Simulation summary

HSE06 with r²SCAN's spin-orbit shift gives a GaGeTe/SnS heterobilayer a computed band gap Eg of SnS of 2.126 eV and a computed band gap Eg of GaGeTe of 1.585 eV.
r²SCAN with HSE06 band edges predicts that the PdSn–CdS(000-1) interface (remark: this method failed its lab check) has an n-SBH of 0.46 eV and a p-SBH of 1.71 eV.
r²SCAN+rVV10 predicts that AgInSe2(101) (I-42d)/CdSnAs2(101) (I-42d), coincidence cell 2 has a work of separation per unit interface area of 0.67 J m-2, a minimum distance across the interface of 2.58 Å and an interface dipole of 0.12 eV.
r²SCAN+rVV10 gives Sc2S3(001) (Fddd)/ScNiBi(110) (F-43m) a work of separation per unit area of 1.00 J m-2, a minimum interfacial distance of 2.26 Å and an interface dipole of 0.27 eV.
r²SCAN with HSE06 band edges gives the WGe2–Si(111) interface an n-SBH of 0.68 eV and a p-SBH of 0.44 eV.
r²SCAN+rVV10 gives RuO2(100) (P42/mnm)/GeO2(10-11) (P3121) a minimum interfacial distance of 1.79 Å.
r²SCAN+rVV10 gives Zr(0001) deposited on Li2SiO3(100) an equilibrium interface separation deq of 2.19 Å.
r²SCAN+rVV10 with HSE06 band edges predicts that the InSe(0001) (P63/mmc)/Ta3N5(001) (Cmcm) interface has a valence band offset of InSe with respect to Ta3N5 of -0.67 eV and a conduction band offset of InSe with respect to Ta3N5 of -1.79 eV.
r²SCAN+rVV10 gives Ag(111) deposited on B-terminated AlB2(0001) an interface separation energy of 2.14 J m-2, a work of adhesion (lesser of the work of separation and twice the metal surface energy) of 2.14 J m-2, a wetting angle θ of 44 ° and an equilibrium interface separation deq of 2.14 Å.
r²SCAN+rVV10 gives Ama2 Sr2GeSe4(100) on Pnma MoO3(100) a work of separation per unit area of 0.39 J m-2, a minimum interfacial distance of 2.58 Å and an interface dipole of -1.66 eV.
r²SCAN+rVV10 gives the ML WSSe (S side down)/Al(100) interface an unrelaxed W_sep of 0.389 J m-2, an interfacial separation d_int of 3.131 Å, a work function Φ of the contact of 4.404 eV and an E_vac(with sheet) − E_vac(without sheet) of -0.552 eV.
r²SCAN+rVV10 with HSE06 band edges predicts that I41md TaAs(101) on I41/amd ScPO4(100) (remark: this method failed a lab check: a barrier's change between two metals on one substrate) has an n-SBH of 1.95 eV and a p-SBH of 4.76 eV.
DFT-r2SCAN predicts that the LaPt5–ZnTe(110) interface has an interface energy per unit area of 0.41 J m-2.
r²SCAN+rVV10 gives Rh(001) deposited on Sn-terminated SrSnO3(010) an equilibrium interface separation deq of 1.65 Å.
r²SCAN+rVV10 predicts that NiSi(011) (Pnma)/NiGe(011) (Pnma) has a work of separation per unit area of 3.36 J m-2, a minimum interfacial distance of 2.32 Å and a ΔΦ (NiSi relative to NiGe) of 0.04 eV.
r²SCAN+rVV10 predicts that Au(100) (Fm-3m)/Co2Al9(001) (P21/c) has a work of separation per unit area of 3.11 J m-2, a minimum interfacial distance of 2.48 Å and a ΔΦ (Au relative to Co2Al9) of 0.99 eV.
r²SCAN+rVV10 with HSE06 band edges gives the MgTe2O5(010) (Pbcn)/Ba2PbO4(112) (I4/mmm) interface a valence band offset of MgTe2O5 with respect to Ba2PbO4 of 1.10 eV and a conduction band offset of MgTe2O5 with respect to Ba2PbO4 of 1.96 eV.
r²SCAN+rVV10 predicts that Cr(110) deposited on MgO(001) has an equilibrium interface separation deq of 2.47 Å.
DFT-r2SCAN predicts that TiNi2Ga on AlGaN2(0001) has an interface energy per unit area of 1.42 J m-2.
DFT-r2SCAN predicts that the Au3In–AlGaN2(000-1) interface has an interface energy per unit area of 1.60 J m-2.
r²SCAN+rVV10 predicts that Pm-3m YAg(100) on R-3c ScBO3(10-14) (remark: this method failed a lab check: work of separation) has a work of separation per unit area of 1.58 J m-2.
r²SCAN with HSE06 band edges predicts that the Nb3Au–3C-SiC(001) interface (remark: this method failed its lab check) has an n-SBH of 0.69 eV and a p-SBH of 1.53 eV.
r²SCAN+rVV10 gives Mg(0001) deposited on CaF2(111) an equilibrium interface separation deq of 2.34 Å.
r²SCAN+rVV10 predicts that the ML WSSe (S side down)/Ni(111) interface has an unrelaxed W_sep of 1.210 J m-2, an interfacial separation d_int of 2.091 Å, a work function Φ of the contact of 4.997 eV and an E_vac(with sheet) − E_vac(without sheet) of -0.969 eV.
HSE06+SOC gives a Zn0.5625Cd0.4375S0.5625Te0.4375/Cd0.8125Hg0.1875S heterostructure (substrate: InP(110)) a conduction band offset of Cd0.8125Hg0.1875S with respect to Zn0.5625Cd0.4375S0.5625Te0.4375 of -0.608 eV, a valence band offset of Zn0.5625Cd0.4375S0.5625Te0.4375 with respect to Cd0.8125Hg0.1875S of 0.680 eV, a computed band gap Eg of Zn0.5625Cd0.4375S0.5625Te0.4375 of 1.652 eV and a computed band gap Eg of Cd0.8125Hg0.1875S of 1.725 eV.
DFT-r2SCAN gives amorphous SiO2/largely crystalline HfO2 with an oxide layer of 50% Ce and 50% Li (remark: a learned potential made the glass) a ΔVT of -0.729 V, a thickness added by the inserted layer of 1.935 Å and an excess energy per cation over the crystalline oxide of -0.065 eV.
r²SCAN+rVV10 predicts that Bi(0001) deposited on Al-terminated Ti3AlC2(0001) has an interface separation energy of 0.83 J m-2, a work of adhesion (lesser of the work of separation and twice the metal surface energy) of 0.62 J m-2, a wetting angle θ of 0 ° and an equilibrium interface separation deq of 2.56 Å.
r²SCAN+rVV10 with HSE06 band edges gives the AlGaAs2(100) (P-4m2) [zincblende (110)]/Mg2Ge(111) (Fm-3m) interface a valence band offset of AlGaAs2 with respect to Mg2Ge of -0.50 eV and a conduction band offset of AlGaAs2 with respect to Mg2Ge of 0.82 eV.
r²SCAN+rVV10 predicts that Ti3AlC(111) (Pm-3m)/CsS(010) (Immm) (remark: this method failed a lab check: work of separation) has a work of separation per unit area of 1.55 J m-2.
r²SCAN+rVV10 with HSE06 band edges gives Tl(0001) deposited on MgCO3(10−14) an n-SBH of 2.07 eV.
r²SCAN+rVV10 gives Pt(111) deposited on Sr-terminated SrZrO3(101) an equilibrium interface separation deq of 2.47 Å.
r²SCAN+rVV10 predicts that Ir(111) deposited on Sn-terminated SrSnO3(010) (remark: this method failed a lab check: a work of adhesion's change between two substrates) has an interface separation energy of 2.13 J m-2, a work of adhesion (lesser of the work of separation and twice the metal surface energy) of 2.13 J m-2 and a wetting angle θ of 106 °.